Computed values

According to r²SCAN, C on B's site in zinc-blende BP [F-43m] (charge +1) has a d_C–P (4 nearest P) of 1.93 Å and a C–P stretching force constant for the 4 nearest P neighbors of 6.4 eV/Å².